Compound & Symmetry & System & Method & Remark & Result \\
\hline
YAG (Y3Al5O12) & #230 & Li interstitial & HSE06 & a lower state may be missing; this method missed its lab check on levels & ZPL for capture of a valence-band hole (initial charge state 0) 6.04 eV; Franck–Condon shift for hole capture at charge 0 1.00 eV; mean energy of the phonons coupled to hole capture by a centre of charge 0 63 meV; S (Huang–Rhys, lower bound) for h⁺ capture at q = 0 15.8; ΔEb (classical, nonradiative hole capture, q = 0) 6.38 eV; peak photon energy emitted if hole capture by the 0 charge state is radiative 5.04 eV \\
alpha-quartz GeO2 & - & Mg atom occupying a Ge lattice site & DD-RSH-CAM & - & no-phonon line energy for electron trapping by the defect in charge state 0 4.34 eV; Franck–Condon shift for electron capture at charge 0 1.52 eV; average phonon energy ⟨ħω⟩ for electron trapping at a defect of charge 0 67 meV; lower-bound estimate of the Huang–Rhys parameter S for electron trapping in charge state 0 22.6; classical energy barrier to non-radiative electron capture by the defect in charge state 0 1.31 eV; luminescence band maximum for radiative capture of an electron by the defect with charge 0 2.82 eV \\
Ga7AlAs8 & #216 & Mo atom occupying a Ga lattice site, an ordered alloy, on the 4a site with 4 As neighbours at a mean 2.46 Å & HSE06 & - & ZPL for capture of a valence-band hole (initial charge state 0) 0.95 eV; Franck–Condon shift for hole capture at charge 0 0.17 eV; mean energy of the phonons coupled to hole capture by a centre of charge 0 22 meV; S (Huang–Rhys, lower bound) for h⁺ capture at q = 0 7.6; ΔEb (classical, nonradiative hole capture, q = 0) 0.91 eV; peak photon energy emitted if hole capture by the 0 charge state is radiative 0.78 eV \\
ScAl7N8 & #8 & Pt atom occupying a Sc lattice site, an ordered alloy & DD-RSH-CAM & - & ZPL for capture of a valence-band hole (initial charge state -1) 3.57 eV; Franck–Condon shift for hole capture at charge -1 0.80 eV; mean energy of the phonons coupled to hole capture by a centre of charge -1 63 meV; S (Huang–Rhys, lower bound) for h⁺ capture at q = -1 12.7; ΔEb (classical, nonradiative hole capture, q = -1) 2.40 eV; peak photon energy emitted if hole capture by the -1 charge state is radiative 2.77 eV \\
InAlP2 & #115 & Ta atom occupying an In lattice site & HSE06 & - & ZPL for capture of a valence-band hole (initial charge state 0) 1.17 eV; Franck–Condon shift for hole capture at charge 0 0.14 eV; mean energy of the phonons coupled to hole capture by a centre of charge 0 37 meV; S (Huang–Rhys, lower bound) for h⁺ capture at q = 0 3.8; ΔEb (classical, nonradiative hole capture, q = 0) 1.86 eV; peak photon energy emitted if hole capture by the 0 charge state is radiative 1.03 eV \\
MgZnSe2 & #115 & P atom occupying a Se lattice site, an ordered alloy & r2SCAN+rVV10 with HSE06 band edges & this method missed its lab check on levels & no-phonon line energy for electron trapping by the defect in charge state 0 1.88 eV; Franck–Condon shift for electron capture at charge 0 0.39 eV; average phonon energy ⟨ħω⟩ for electron trapping at a defect of charge 0 33 meV; lower-bound estimate of the Huang–Rhys parameter S for electron trapping in charge state 0 11.7; classical energy barrier to non-radiative electron capture by the defect in charge state 0 1.43 eV; emission FWHM at room temperature for electron capture in charge state 0 0.36 eV \\
Zn4SeS3 & #215 & P interstitial, an ordered alloy & HSE06 & a lower state may be missing; this method missed its lab check on levels & no-phonon line energy for electron trapping by the defect in charge state +1 1.86 eV; Franck–Condon shift for electron capture at charge +1 2.01 eV \\
luzonite-type Ga3AlAs4 & - & K atom occupying a Ga lattice site, an ordered alloy & HSE06 & a charge may not be stable & no-phonon line energy for electron trapping by the defect in charge state -1 0.90 eV; Franck–Condon shift for electron capture at charge -1 0.35 eV; average phonon energy ⟨ħω⟩ for electron trapping at a defect of charge -1 15 meV; lower-bound estimate of the Huang–Rhys parameter S for electron trapping in charge state -1 23.9; classical energy barrier to non-radiative electron capture by the defect in charge state -1 0.21 eV; luminescence band maximum for radiative capture of an electron by the defect with charge -1 0.55 eV \\
Ga3AlP4 & #215 & W interstitial, an ordered alloy & HSE06 & a lower state may be missing; this method missed its lab check on levels & ZPL for capture of a valence-band hole (initial charge state 0) 1.16 eV; Franck–Condon shift for hole capture at charge 0 0.14 eV; mean energy of the phonons coupled to hole capture by a centre of charge 0 35 meV; S (Huang–Rhys, lower bound) for h⁺ capture at q = 0 4.1; ΔEb (classical, nonradiative hole capture, q = 0) 1.81 eV; peak photon energy emitted if hole capture by the 0 charge state is radiative 1.02 eV \\
GaAl3P4 & P-43m & Ni on Al's site, an ordered alloy & HSE06 & this method missed its lab check on levels & no-phonon line energy for electron trapping by the defect in charge state 0 1.71 eV; Franck–Condon shift for electron capture at charge 0 0.21 eV; average phonon energy ⟨ħω⟩ for electron trapping at a defect of charge 0 39 meV; lower-bound estimate of the Huang–Rhys parameter S for electron trapping in charge state 0 5.4; classical energy barrier to non-radiative electron capture by the defect in charge state 0 2.63 eV; luminescence band maximum for radiative capture of an electron by the defect with charge 0 1.49 eV \\
MgZn3Se4 & #215 & Ti interstitial, an ordered alloy & DD-RSH-CAM & a lower state may be missing; this method missed its lab check on levels & ZPL for capture of a valence-band hole (initial charge state +1) 2.36 eV; Franck–Condon shift for hole capture at charge +1 0.30 eV; mean energy of the phonons coupled to hole capture by a centre of charge +1 28 meV; S (Huang–Rhys, lower bound) for h⁺ capture at q = +1 11.0; ΔEb (classical, nonradiative hole capture, q = +1) 3.47 eV; peak photon energy emitted if hole capture by the +1 charge state is radiative 2.06 eV \\
Al7BN8 & #8 & Cd atom occupying an Al lattice site, an ordered alloy, on the 4b site with 4 N neighbours at a mean 1.90 Å & r2SCAN with HSE06 band edges & this method missed its lab check on levels & no-phonon line energy for electron trapping by the defect in charge state 0 3.85 eV; Franck–Condon shift for electron capture at charge 0 0.38 eV; average phonon energy ⟨ħω⟩ for electron trapping at a defect of charge 0 92 meV; lower-bound estimate of the Huang–Rhys parameter S for electron trapping in charge state 0 4.1; classical energy barrier to non-radiative electron capture by the defect in charge state 0 7.88 eV; emission FWHM at room temperature for electron capture in charge state 0 0.45 eV \\
YAl3N4 & #8 & Nb atom occupying an Y lattice site, an ordered alloy & r2SCAN with HSE06 band edges & - & ZPL for capture of a valence-band hole (initial charge state +1) 2.70 eV; Franck–Condon shift for hole capture at charge +1 0.69 eV; mean energy of the phonons coupled to hole capture by a centre of charge +1 84 meV; S (Huang–Rhys, lower bound) for h⁺ capture at q = +1 8.2; ΔEb (classical, nonradiative hole capture, q = +1) 1.47 eV; emission linewidth at room temperature for hole capture by the +1 charge state 0.59 eV \\
zircon-type HfSiO4 & - & W atom occupying a Hf lattice site & r2SCAN with HSE06 band edges & - & ZPL for capture of a valence-band hole (initial charge state 0) 3.97 eV; Franck–Condon shift for hole capture at charge 0 1.42 eV; mean energy of the phonons coupled to hole capture by a centre of charge 0 68 meV; S (Huang–Rhys, lower bound) for h⁺ capture at q = 0 21.0; ΔEb (classical, nonradiative hole capture, q = 0) 1.15 eV; emission linewidth at room temperature for hole capture by the 0 charge state 0.78 eV \\
zincblende ZnSe & - & Rh atom occupying a Zn lattice site & HSE06 & - & ZPL for capture of a valence-band hole (initial charge state -1) 1.85 eV; Franck–Condon shift for hole capture at charge -1 0.40 eV; mean energy of the phonons coupled to hole capture by a centre of charge -1 17 meV; S (Huang–Rhys, lower bound) for h⁺ capture at q = -1 23.0; ΔEb (classical, nonradiative hole capture, q = -1) 1.33 eV; peak photon energy emitted if hole capture by the -1 charge state is radiative 1.46 eV \\
Mg3CdTe4 & #215 & Ag atom occupying a Mg lattice site, an ordered alloy & HSE06 & - & no-phonon line energy for electron trapping by the defect in charge state 0 2.20 eV; Franck–Condon shift for electron capture at charge 0 0.22 eV; average phonon energy ⟨ħω⟩ for electron trapping at a defect of charge 0 21 meV; lower-bound estimate of the Huang–Rhys parameter S for electron trapping in charge state 0 10.5; classical energy barrier to non-radiative electron capture by the defect in charge state 0 4.54 eV; luminescence band maximum for radiative capture of an electron by the defect with charge 0 1.99 eV \\
Si2CN4 & #41 & Er atom occupying a Si lattice site & DD-RSH-CAM & this method missed its lab check on levels & no-phonon line energy for electron trapping by the defect in charge state 0 5.77 eV; Franck–Condon shift for electron capture at charge 0 0.70 eV; average phonon energy ⟨ħω⟩ for electron trapping at a defect of charge 0 84 meV; classical energy barrier to non-radiative electron capture by the defect in charge state 0 9.14 eV; luminescence band maximum for radiative capture of an electron by the defect with charge 0 5.07 eV; emission FWHM at room temperature for electron capture in charge state 0 0.59 eV \\
1T-HfS2 & #164 & Co interstitial & r2SCAN+rVV10 with HSE06 band edges & a lower state may be missing & no-phonon line energy for electron trapping by the defect in charge state +2 1.28 eV; Franck–Condon shift for electron capture at charge +2 0.32 eV; average phonon energy ⟨ħω⟩ for electron trapping at a defect of charge +2 22 meV; lower-bound estimate of the Huang–Rhys parameter S for electron trapping in charge state +2 14.7; classical energy barrier to non-radiative electron capture by the defect in charge state +2 0.72 eV; emission FWHM at room temperature for electron capture in charge state +2 0.31 eV \\